crystal	symmetry	case	theory	result
ZnAl3	Pm-3m	spin-orbit: if heavy	linear response in r2SCAN	λ 0.48
Rb4NaSn8TeBr3Cl16	P1	-	HSEsol	computed smallest valence-to-conduction band separation at the same k-point 3.17 eV; mass per unit volume 3.58 g/cm3